DFT results

aqueous [Co(C₃H₄N₂)(OH)(H₂O)₄]⁺ ion, octahedral, quartet, ligand bound by 1 ring N, protonated at ring N; ligand, in any protonation state: imidazole by B3LYP-D4/C-PCM with 12 explicit outer waters => mean Co–N_ring bond distance 2.100 Å, average Co–OH bond length 2.014 Å, mean Co–O(aqua) distance 2.218 Å, number of hydrogen bonds donated to outer-sphere water molecules 10, number of H-bonds accepted by the solute from the outer waters 4
aqueous [Co(C6H5N3)(H2O)5]³⁺, octahedral, singlet, ligand bound by 1 ring N, protonated at ring N; ligand, in any protonation state: benzotriazole by B3LYP-D4/C-PCM with 12 explicit outer waters => mean Co–N_ring bond distance 1.923 Å, mean Co–O(aqua) distance 1.924 Å, number of hydrogen bonds donated to outer-sphere water molecules 10, number of H-bonds accepted by the solute from the outer waters 2
aqueous [Co(C6H4N3)(H2O)5]⁺, octahedral, quartet, ligand bound by 1 ring N; ligand, in any protonation state: benzotriazole by B3LYP-D4/C-PCM with 12 explicit outer waters => mean Co–N_ring bond distance 2.135 Å, mean Co–O(aqua) distance 2.144 Å, number of hydrogen bonds donated to outer-sphere water molecules 8, number of H-bonds accepted by the solute from the outer waters 6